DFT results

Within PET-OMat-S (machine-learned potential), trigonal Cs1 In1 O8 W2 in P-3m1 is found to have a Voigt–Reuss–Hill shear modulus of 18.59 GPa, a Hill Young's modulus E<sub>H</sub> of 44.88 GPa, a C<sub>11</sub> of 70.76 GPa, a C<sub>12</sub> of 27.90 GPa, a C<sub>13</sub> of 12.32 GPa and a C<sub>33</sub> of 23.71 GPa. tetragonal Cu1 Ti1 W1 in P4/nmm was studied in EAM (force field), where its Voigt–Reuss–Hill shear modulus equals 72.08 GPa, its Hill Young's modulus E<sub>H</sub> equals 185.7 GPa, its C<sub>11</sub> equals 225.0 GPa, its C<sub>12</sub> equals 111.9 GPa, its C<sub>13</sub> equals 114.5 GPa and its C<sub>33</sub> equals 187.1 GPa. V4ZnC2P in P-6m2 was studied in PET-OMAD-S (machine-learned potential), where its Voigt–Reuss–Hill shear modulus equals 103.7 GPa, its Hill Young's modulus E<sub>H</sub> equals 260.5 GPa, its C<sub>11</sub> equals 300.1 GPa, its C<sub>12</sub> equals 88.31 GPa, its C<sub>13</sub> equals 138.0 GPa and its C<sub>33</sub> equals 271.9 GPa. tetragonal Al5 P3 Sb2 in I-4m2 was studied in PET-OMat-S (machine-learned potential), where its Voigt–Reuss–Hill shear modulus equals 35.96 GPa, its Hill Young's modulus E<sub>H</sub> equals 91.22 GPa, its C<sub>11</sub> equals 119.7 GPa, its C<sub>12</sub> equals 28.40 GPa, its C<sub>13</sub> equals 49.32 GPa and its C<sub>33</sub> equals 97.42 GPa.